Calculated properties

- dilead molybdate (Pb2MoO5) [C2/m], +2% uniaxial deformation along [010], cell otherwise fixed: PET-OMat-S (machine-learned potential) E_strained − E_unstrained 1.367 meV atom⁻¹, axial stress under uniaxial loading (tensile positive) 1.133 GPa
- ZrCuPb [P6_3/mmc], lattice parameters set to GdCuPb values: GGA-PBE average nearest-neighbor distance 2.881 Å, mean distance between the zirconium site and the 12 closest atoms 3.281 Å
- PtNi3Si8 [R-3m]: GGA-PBE crystallographic density Dx 5.792 g cm⁻³, average nearest-neighbor distance 2.358 Å, unit cell dimension a 3.921 Å, lattice parameter c 38.50 Å, mean distance between the platinum site and the 8 closest atoms 2.485 Å
- 3R-NbS2 [R3m]: optB88-vdW density of states within about 0.2 eV of the Fermi energy 0.934 states/eV per atom, Fermi-surface average of vF 2.194 10⁵ m/s
- Fe2PtNi [Pmmm], +2.4% uniaxial deformation along [010], cell otherwise fixed: DFT-LDA magnetic moment 1.57 μB/atom
- La2FeScO6 [R-3], -3% [0001] uniaxial strain: GGA-PBE (remark: doubtful: the run may have ended in a false, metastable or unconverged electronic or spin state) density of states within about 0.2 eV of the Fermi energy 0.525 states/eV per atom, spin polarization P close to the Fermi level -100 %, maximum atom-resolved spin moment 0.925 Bohr magnetons, E_strained − E_unstrained 7.120 meV atom⁻¹, axial stress under uniaxial loading (tensile positive) -6.114 GPa
- BaPb3S2Se2 [R-3m]: WC theoretical energy gap 0.71 eV
- Sn2C3Si3 [P3m1]: MACE-MPA-0 (machine-learned potential) lowest q = 0 optical phonon frequency ν_opt (minus sign if imaginary) 49.67 cm⁻¹
- Ba2PdWO6 [Fm-3m], lattice parameters set to Ba2NiWO6 values: MACE-MPA-0 (machine-learned potential) elastic stiffness coefficient c11 76.67 GPa, elastic stiffness coefficient c12 179.6 GPa, elastic stiffness coefficient c44 47.31 GPa
- ordered Hf0.5Zr0.25Ti0.25N [Cm]: GGA-PBEsol cell volume per atom 11.0 Å³/atom
- NbTiCN [Cm]: r²SCAN crystallographic density Dx 6.627 g cm⁻³, average nearest-neighbor distance 2.161 Å, unit cell dimension a 5.338 Å, b 3.085 Å, lattice parameter c 5.378 Å, β (conventional cell) 109.3 deg
- Ta5NbC6 [Pmmm], (001)-plane biaxial strain: +3%: GGA-PBE maximum distance from C to its first-shell neighbors 2.309 Å, ε⊥ (normal to the (001) plane) -1.638 %
- dipotassium sodium hexafluoroaluminate (K2NaAlF6) [Fm-3m], +2% biaxial strain parallel to (111), zero out-of-plane strain: PBE+D3(BJ) electron effective mass m* 0.54 m_0
- Ga5AlP3As3 [Pm], (010)-plane biaxial strain: +3.6%: GFN1-xTB (tight binding) E_strained − E_unstrained 22.65 meV atom⁻¹, average in-plane stress (σxx + σyy)/2 (tensile > 0) 4.223 GPa
- vacancy-ordered double perovskite cesium hexachlorostannate [Fm-3m], +1.5% biaxial strain parallel to (001), zero out-of-plane strain: r²SCAN E_strained − E_unstrained 0.551 meV atom⁻¹, average in-plane stress (σxx + σyy)/2 (tensile > 0) 0.378 GPa
- tungsten disulfide (WS2), free-standing 2D crystal, uniaxially strained by +4.5% along a shortest lattice vector: DFT-LDA CBM depth below vacuum 4.38 eV